Computed values

We ran r2SCAN meta-GGA on GeSnO4 (P21/c) and found that its energy of formation is -1.8 eV per atom.
When Ti3Br2Cl4 (P1) is calculated with PET-OMat-S+D3(BJ) (machine-learned potential), the energy of formation is -1.7 eV per atom.
We ran HSE06 hybrid DFT on ordered ZnS0.25Se0.75 (Cm) and found that its energy of formation is -0.9 eV per atom.
We ran MS-B86bl on ordered MgSe0.5Te0.5 (I-42d) (remark: doubtful: it includes the strain energy of another functional's geometry) and found that its energy of formation is -1.1 eV per atom.
We ran rev-vdW-DF2 on Mo3WS8 (Imm2) (remark: doubtful: it includes the strain energy of another functional's geometry) and found that its energy of formation is -1.0 eV per atom.
We ran r2SCAN+D4 on Cs3Rb2AuBi2 (R-3m) and found that its energy of formation is -0.5 eV per atom.
We ran r2SCAN+SOC on InGa2Al2N5 (I4mm) (remark: doubtful: it includes the strain energy of another functional's geometry) and found that its energy of formation is -0.5 eV per atom.
When BaZnAlSi2 (I-4m2) is calculated with MACE-MPA-0 (machine-learned potential) (remark: doubtful: it relaxed to a cell whose proportions differ from the given one's by over 8%), the energy of formation is -0.3 eV per atom.
When Ni2BiSbAs2 (P21) is calculated with DFT (PBEsol), the energy of formation is -0.2 eV per atom.
We ran PET-MAD-S 1.6+D3(BJ) (machine-learned potential) on CsMgTlTe2 (C2/m) and found that its energy of formation is -1.0 eV per atom.
When ZrVGe (I4/mmm) is calculated with vdW-DF-C09 (remark: doubtful: it includes the strain energy of another functional's geometry), the energy of formation is -0.7 eV per atom.
We ran PET-OMat-S (machine-learned potential) on MgCd2SSe2 (P3m1) and found that its energy of formation is -0.7 eV per atom.
When chalcopyrite silver gallium diselenide is calculated with DFT (PBEsol), the energy of formation is -0.4 eV per atom. Experimentally, AgGaSe2 (I-42d) has a formation enthalpy of -239.4 kJ/mol (298 K, EMF).
When Sn6Te5 (C2/m) is calculated with r2SCAN meta-GGA, the energy of formation is -0.1 eV per atom.
We ran r2SCAN meta-GGA on α-La2W2O9 and found that its energy of formation is -3.0 eV per atom. Measurements on it find a formation enthalpy of -3707 kJ/mol.
When TiTa2NbO8 (Pmm2) is calculated with r2SCAN meta-GGA (remark: doubtful: it includes the strain energy of another functional's geometry), the energy of formation is -2.8 eV per atom.
When CsRbCdPb (Ama2) is calculated with r2SCAN meta-GGA, the energy of formation is -0.3 eV per atom.
We ran r2SCAN+D3(BJ) on Bi4Ta2O11 (P-1) and found that its energy of formation is -2.1 eV per atom.
When Y3Sb2Te (P-3m1) is calculated with r2SCAN-L (remark: doubtful: it includes the strain energy of another functional's geometry), the energy of formation is -1.4 eV per atom.
When Zr3FeAl3Si2 (P-62m) is calculated with HSE06 hybrid DFT (remark: doubtful: it includes the strain energy of another functional's geometry), the energy of formation is -0.6 eV per atom.
We ran r2SCAN meta-GGA on Bi2Sb2SeTe5 (Imm2) and found that its energy of formation is 0.0 eV per atom.
We ran SOGGA on TmS (Fm-3m) and found that its energy of formation is -2.2 eV per atom.
When Na2HgSe2 (I4/mmm) is calculated with HSE06 hybrid DFT, the energy of formation is -0.8 eV per atom.
When Zr6IrBiSb (P-6) is calculated with HSE06 hybrid DFT (remark: doubtful: it includes the strain energy of another functional's geometry), the energy of formation is -0.7 eV per atom.
We ran DFT-LDA on BaHfSe3 (Cmcm) (remark: doubtful: it includes the strain energy of another functional's geometry) and found that its energy of formation is -1.6 eV per atom.
We ran HSE06 hybrid DFT on MnCu3Al4 (P4/mmm) (remark: doubtful: it includes the strain energy of another functional's geometry) and found that its energy of formation is -0.2 eV per atom.
When Cd6Zn6S9TeSe2 (P31m) is calculated with DFT (PBEsol), the energy of formation is -0.6 eV per atom.
When InPd2SbBi (C2/m) is calculated with optB88-vdW, the energy of formation is -0.3 eV per atom.
When SrNiGa3 (I4mm) is calculated with DFT-LDA, the energy of formation is -0.5 eV per atom.
We ran r2SCAN meta-GGA on Sc2Ni2Zn (Immm) and found that its energy of formation is -0.5 eV per atom.
When MoIr6Ga (P4/mmm) is calculated with HSE06 hybrid DFT, the energy of formation is -0.4 eV per atom.
We ran DFT (PBEsol) on LaNi2In (R-3m) and found that its energy of formation is -0.4 eV per atom.